With DFT-PBEsol, we obtain for face-centered cubic Ag (+2% uniaxial strain parallel to [110]) a density of states within about 0.2 eV of the Fermi level of 0.264 states/eV per atom, a mean Fermi velocity of 14.16 10⁵ m/s, a Drude plasma energy (mean over directions) of 9.192 eV, a resistivity times mean free path, ρλ (mean over directions) of 8.360 10⁻¹⁶ Ω m², an energy relative to the unstrained cell of 1.371 meV/atom and a uniaxial stress, positive in tension of 1.827 GPa. Measurements on unstrained Ag (Fm-3m) find a plasma energy of 9.2 eV (optical constants).

Calculations on Mo2Ru3Ni in P-6m2 with GAM yield a density of states within about 0.2 eV of the Fermi level of 1.213 states/eV per atom, a spin polarisation near the Fermi level of -20.95 % and a largest spin moment on one atom of 0.582 μB.

Calculations on Cd2SnPbGe2P2As2 in #1 (+0.8% (100) biaxial strain) with rVV10 yield a density of states within about 0.2 eV of the Fermi level of 0.129 states/eV per atom.

With DFT-r2SCAN, we obtain for MoRuNiAl in #216 a density of states within about 0.2 eV of the Fermi level of 0.989 states/eV per atom, a mean Fermi velocity of 2.245 10⁵ m/s, a spin polarisation near the Fermi level of -57.63 % and a largest spin moment on one atom of 0.675 μB.

With rVV10, we obtain for TaPt2SSe5 in #156 (-0.8% (0001) biaxial strain) a density of states within about 0.2 eV of the Fermi level of 0.291 states/eV per atom, an energy relative to the unstrained cell of 1.190 meV/atom and a mean in-plane stress, positive in tension of -1.161 GPa.

Calculations on WMoPt2 in #65 with HSE12 yield a density of states within about 0.2 eV of the Fermi level of 0.545 states/eV per atom and a mean Fermi velocity of 4.527 10⁵ m/s.

Calculations on Mg6RhIn2 in P-62m with DFT-PBEsol yield a density of states within about 0.2 eV of the Fermi level of 0.338 states/eV per atom, a shear modulus (Hill average) of 30.40 GPa, a Young's modulus (Hill average) of 76.25 GPa, an elastic constant C11 of 101.5 GPa, an elastic constant C12 of 31.35 GPa and an elastic constant C13 of 29.99 GPa.

With TPSS, we obtain for MoPt2Au in P4/mmm a density of states within about 0.2 eV of the Fermi level of 0.652 states/eV per atom and a mean Fermi velocity of 4.805 10⁵ m/s.